Simulation summary

Compound, Symmetry, Functional, Remark, Formation energy [eV/atom]
TaNi6Tl, P4/mmm, hybrid DFT (HSE06), -, -0.09
Sn2HfSc3N2, P3m1, hybrid DFT (HSE06), doubtful: it includes the strain energy of another functional's geometry, -1.31
Sc3H2FBr3I3, Cm, r²SCAN+D3(BJ), -, -1.85
BiInS3, Pnma, DFT (PBEsol), -, -0.51
AgLaSrSe3, C2/m, PET-OMAD-S (machine-learned potential), -, -1.48
TlIrZrMg, F-43m, PET-OMat-S (machine-learned potential), -, -0.24
AuMgSr2, R3m, DFT (r2SCAN), -, -0.42
CuLiNaPS4, I-4, WC, doubtful: it relaxed to a cell whose proportions differ from the given one's by over 8%, -0.76
Zn3Ni2Sr, P6/mmm, MS0, -, -0.19
Rh2Ge, P-62m, optB88-vdW, doubtful: it includes the strain energy of another functional's geometry, -0.32
ordered Hf1.5Zr0.5SnC, P3m1, DFT (PBEsol), -, -0.86
AuSr, R-3m, DFT (r2SCAN), -, -0.65